Computed values

crystal	space group	case	method	density of states within about 0.2 eV of the Fermi level [states/eV per atom]	mean Fermi velocity [10⁵ m/s]
PdIn	Pm-3m	-1.5% biaxial strain in the (111) plane	WC	0.354	9.907